GGA-PBEsol predicts that BaSrAu4O4 (space group I-4m2) (remark: doubtful: the cell and its end members may not have kept one structure) has an energy of mixing ΔE_mix (reference states: BaAu2O2 and SrAu2O2, both in space group I41/amd) of 3.706 meV atom⁻¹.